Computed values

(CH3)3SiN(CH3)2 adsorbed on bare Ni(100), molecular adsorption, coverage 1.04 nm⁻²; r²SCAN+rVV10 (remark: this method missed its lab check); ΔE_ads (negative means binding): -1.48 eV
CH3OH on Cp-precovered Rh(111) (1.9 Cp/nm²), simulation cell of 1.57 nm² in the surface plane; optB88-vdW//rev-vdW-DF2 (remark: the same calculation in rev-vdW-DF2 missed its lab check on clean surfaces); binding energy to the surface (negative if bound): -0.62 eV